DFT results

Formula & System & Theory & Remark & Result \\
\hline
breakdown of CHCHC already adsorbed on ruthenium (0001) into CHC* and CH* & - & harmonic transition-state theory on optB88-vdW//rev-vdW-DF2 & the same calculation in rev-vdW-DF2 missed its lab check on barriers & log10 of the forward rate constant in s⁻¹ at 200 °C 3.9; log10 of the forward rate constant in s⁻¹ at 300 °C 5.6; log10 of the forward rate constant in s⁻¹ at 400 °C 6.8; log10 of the reverse rate constant in s⁻¹ at 300 °C, per site at unit coverages 2.4 \\
dissociative ionization of gaseous GeFCl3 into GeFCl2 + Cl⁺ + 2 e⁻ by electron impact & - & CCSD(T)//ωB97X-D3(BJ) & not checked against measurements & thermochemical threshold at 0 K 16.83 eV \\
amorphous Al2O3 surface with an OH density of 7.2 nm⁻² & bis(ethylbenzene)molybdenum adsorbed on a full inhibitor layer of (dimethylamino)trimethylsilane (bound by SiMe3(NMe2) + H* → SiC3H9* + C2H7N; 2.7 per nm²), less one molecule per cell,, 1.11 nm² surface unit cell & transition-state theory on r²SCAN+rVV10 & not checked against measurements; crowded by its periodic images; one patch of a glass that a learned potential made; the slab has a lower form; with estimated vibrations & Arrhenius parameter E_a of molecular desorption at 250 °C 0.84 eV; log10 of the desorption prefactor of the molecularly adsorbed species in s⁻¹ at 250 °C 18.4; log10 of the molecular desorption rate constant in s⁻¹ at 150 °C 8.4; log10 of the molecular desorption rate constant in s⁻¹ at 250 °C 10.4; log10 of the molecular desorption rate constant in s⁻¹ at 350 °C 11.6 \\
polar orthorhombic Hf0.5Zr0.5O2 (space group Pca2_1) with 6.25% of the cations replaced by Ca and 12.5% by Nb & fully relaxed Hf13Zr13Nb4Ca2O64 supercell, one special quasi-random structure & r²SCAN & - & average low-frequency dielectric constant at constant strain 26.7; static dielectric constant for E ∥ a (long axis), clamped cell 22.6; ε_22(0), electronic plus ionic, at fixed strain 29.5; static dielectric constant parallel to the polarization axis c at constant strain 28.0 \\